SevenNet-l3i5 (machine-learned potential) predicts that tetragonal Cu1 Ni1 P2 Sr1 (#119) has a K0 of 72 GPa.
HSE predicts that the (0 0 1) surface of monoclinic O3 Rb1 (#14) (3.7 Å slab) has an electron affinity χ of 4.01 eV.
DFT-LDA predicts that Br substituting for Te (site 3 of 4) in a sheet of Hf5Se6Te4 (1 in 8) has a calculated E_LUMO − E_HOMO of 0.000 eV.
r²SCAN gives a carbon-for-sulfur substitution (3-fold site) in chalcostibite CuSbS2 (with 6.25% carbon) a lattice parameter a of 6.061 Å, a length of lattice vector b of 3.755 Å and a cell length c of 14.50 Å.
DFT-LDA gives a selenium-for-chlorine substitution (2-fold site) in monoclinic Br1 Cl2 O1 Ta1 (#12) (1 of 12 replaced) a net spin magnetisation per cell of 1 Bohr magnetons and a highest spin moment of any atom of 0.725 Bohr magnetons.
HSE predicts that a neutral vacancy on the scandium sublattice (site 2 of 4) in monoclinic Al1 N6 Sc4 Y1 (#6) (24-atom supercell) (remark: doubtful: the moment doesn't fit the electron count, so bands are partly filled on this k-mesh) has a calculated max. energy gap near EF of 0.904 eV, a calculated E_LUMO − E_HOMO of 0.000 eV, a net spin magnetisation per cell of 2 Bohr magnetons and a highest spin moment of any atom of 0.522 Bohr magnetons.
HSE predicts that a neutral vacancy on the sulfur sublattice (site 1 of 2) in monoclinic In1 S4 Zr2 (#10) (28-atom simulation cell, with respect to the elemental phases) (remark: doubtful: it includes the strain energy of another functional's geometry) has a formation energy E_f of 3.81 eV.
GGA-PBEsol predicts that a sulfur-for-phosphorus substitution in orthorhombic P1 Pd2 Sn1 (#62) (1 of 8 replaced) has a N(E) within ~0.4 eV of EF of 0.322 states/eV per atom.